Computed values

- amorphous Ta2O5 with a surface OH density of 4.7 nm⁻², etch step *Ta + *OH + HF(g) → *Ta-F + H2O(g) (HF turning OH into H2O), at a site with one Ta that starts bonded to O at 1.88, O at 1.93, O at 1.98, O at 2.01, O at 2.02 and O at 2.14 Å, 1.27 nm² cell: r2SCAN+rVV10 (remark: not checked against measurements; a better way to the gas may need less; one patch of a glass that a learned potential made; the surface is metastable, as it has a lower form) desorption energy E_des of the volatile product 1.32 eV
- hydroxylated monoclinic HfO2(-111), with 2.3 terminal OH and 2.3 bridging OH per nm², C atom (bonded to H and 2 C; one of 5 alike) of intact adsorbed SiPh(OMe)3, coverage 0.76 per nm²: PBEsol ΔSCF on r2SCAN+rVV10 geometries (remark: not checked against measurements) core-level C 1s binding-energy shift (relative to C bonded to H and 2 C in gaseous SiPh(OMe)3, 1.39 and 1.39 Å from its heavy neighbours) -0.82 eV
- substitutional nitrogen impurity (N_O) in amorphous In-Ga-Zn-O of composition In:Ga:Zn = 1:4:1, in place of an O atom that had three Ga nearest neighbors at 1.80, 1.81 and 2.03 Å: hybrid DFT (HSE06) (remark: a learned potential made the glass; not checked against measurements, and a related check on crystals missed; the RPA puts such levels lower in energy; one site in one model; includes a lasting rearrangement of the glass) charge-state transition level (-/+) under the CBM 0.62 eV
- gas-phase ion-pair formation e⁻ + ZnMe(OiPr) → Zn(OiPr)⁻ + CH3⁺ + e⁻: B2GP-PLYP-D3(BJ)//ωB97X-D3(BJ) (remark: not checked against measurements) 0 K thermochemical limit for the reaction 11.25 eV
- tBuCOOH adsorbed on dried amorphous SiO2, with strained, exposed Si and 1.4 free OH per nm², molecular adsorption, coverage 0.69 nm⁻²: r2SCAN+rVV10 (remark: this method missed its lab check; one small patch, and a learned potential made the glass; the surface is metastable, as it has a lower form; at best metastable, as a reacted form is lower in r2SCAN+rVV10) adsorption energy, negative when adsorption is favourable -1.76 eV
- amorphous phase of In-Ga-Zn-O with 1:3:6 cation stoichiometry, O atom (of a hydroxyl; neighbours Zn at 1.95 Å (which has 4 O), Zn at 2.00 Å (4 O), Zn at 2.33 Å (5 O); H at 0.976 Å; 0.98 Å from the defect) at interstitial H (charge -1; as a hydroxyl; nearest metals Zn at 2.3 Å, Zn at 2.4 Å, Ga at 2.4 Å, Zn at 2.7 Å and Zn at 2.9 Å): DFT (r2SCAN) (remark: such values missed their lab check; a learned potential made the glass; metals trap two of the electrons, and in HSE06 such forms are almost never as stable as charge +1) nuclear quadrupole coupling constant C_Q of ¹⁷O -5.36 MHz, electric field gradient asymmetry parameter 0.22
- amorphous phase of In-Ga-Zn-O with 2:2:1 cation stoichiometry, O atom (bonded to 2 Ga and 1 Zn; 3.31 Å from the defect) at interstitial H (charge -1; as a hydroxyl; nearest metals In at 2.5 Å, Zn at 2.5 Å, In at 2.9 Å, Zn at 3.0 Å and In at 3.2 Å): DFT (r2SCAN) (remark: not checked against measurements; a learned potential made the glass; metals trap two of the electrons, and in HSE06 such forms are almost never as stable as charge +1; includes a lasting rearrangement of the glass; without the cell's charged background, about 0.2 eV higher per unit of positive charge; with the core hole its sign may differ) ΔE_B(O 1s, initial state) with respect to the pristine-film O average -0.05 eV, initial-state O 1s core-level shift (CLS) from the same atom's binding energy in the pristine structure -0.17 eV
- O monovacancy near the interface of Al2O3-capped, As-terminated In0.5Ga0.5As(001), 1.0 Å into the amorphous Al2O3 from interface 1, the upper As-terminated (001) face of In0.5Ga0.5As against Al2O3, total charge +1, reaction: H in the O vacancy → the vacancy + H on a nearby anion: DFT (r2SCAN) (remark: one path at one site in one model; not checked against measurements) reaction energy 1.68 eV